Computed values

When Mg incorporated on the Al sublattice (Mg<sub>Al</sub>) (site 2 of 4) in monoclinic GaAlP<sub>2</sub> in No. 5 (sublattice concentration 1/8) is calculated with r2SCAN meta-GGA, the lattice constant a is 7.727 Å, the lattice constant b is 22.07 Å, the lattice constant c is 5.470 Å, the mean distance from the doped site to its 4 nearest neighbours is 2.490 Å and the change in volume per atom is 1.018 %.

When Fe incorporated on the Ni sublattice (Fe<sub>Ni</sub>) in tetragonal W<sub>6</sub>PtNi in No. 123 (sublattice concentration 1/4) is calculated with r2SCAN meta-GGA, the lattice constant a is 3.952 Å, the lattice constant c is 7.759 Å, the mean distance from the doped site to its 12 nearest neighbours is 2.764 Å and the change in volume per atom is 0.378 %.

We ran r2SCAN meta-GGA on Br₆K₂LaRb in R3 and found that its lattice constant a is 8.216 Å and its lattice constant c is 21.41 Å.

When Co substituting for Ni in NbNiTe5 in P21/m (1 in 4) is calculated with r2SCAN+rVV10, the lattice constant a is 3.673 Å, the lattice constant b is 15.16 Å, the lattice constant c is 6.887 Å, the mean distance from the doped site to its 6 nearest neighbours is 2.540 Å and the change in volume per atom is -0.749 %.

We ran r2SCAN meta-GGA on tetragonal CdZnS<sub>2</sub> in No. 119 and found that its lattice constant a is 7.973 Å and its lattice constant c is 11.27 Å.

We ran r2SCAN meta-GGA on Ag incorporated on the Pt sublattice (Ag<sub>Pt</sub>) in fluorite-type PtAl<sub>2</sub> in No. 225 (sublattice concentration 1/8) and found that its lattice constant a is 5.920 Å, its mean distance from the doped site to its 8 nearest neighbours is 2.635 Å and its change in volume per atom is 0.958 %.

We ran r2SCAN meta-GGA on BaAg2AlSe4 in I222 and found that its lattice constant a is 7.047 Å, its lattice constant b is 7.217 Å, its lattice constant c is 8.171 Å, its density is 5.562 g/cm³, its mean distance to the nearest neighbour is 2.556 Å and its shortest distance between two atoms is 2.390 Å.

When tetragonal SrNb<sub>5</sub>O<sub>8</sub> in No. 83 is calculated with r2SCAN meta-GGA, the lattice constant a is 6.566 Å and the lattice constant c is 4.105 Å.